When Sc2Ge2Se2S3 (space group P3m1) is calculated with rev-vdW-DF2, the formation enthalpy is -1.2 eV/atom.